## elementary step SiBrCl3* → SiCl3* + Br* on the Si-terminated (210) surface of TiSi (cell with b < c < a)
RPBE//rev-vdW-DF2 results
remark: the reactant is unbound in this method, so this means little
activation energy from the adsorbed reactant: 0.46 eV

## Ru(cyclo-CH2CHCHCHCHCH)* → Ru* + cyclo-CH2CHCHCHCHCH* on Ru(10-11)
rev-vdW-DF2 results
remark: this method missed its lab check; the barrier may be too low, as DFT didn't follow the whole path
activation energy from the adsorbed reactant: 0.59 eV

## MoO(NH3)(ad) → Mo(NH3)(ad) + O(ad) on β-Mo2N(001) (Mo/N-terminated)
rev-vdW-DF2 results
remark: this method missed its lab check
activation energy from the adsorbed reactant: 1.19 eV

## decomposition of surface-bound CF2O to surface-bound CF2 and oxygen adatom on Rh(211)
r2SCAN+rVV10//rev-vdW-DF2 results
remark: the same calculation in rev-vdW-DF2 missed its lab check; the slab's lower magnetic state isn't used
activation energy from the adsorbed reactant: 0.98 eV
transition-state energy relative to the gas-phase reactant: -0.18 eV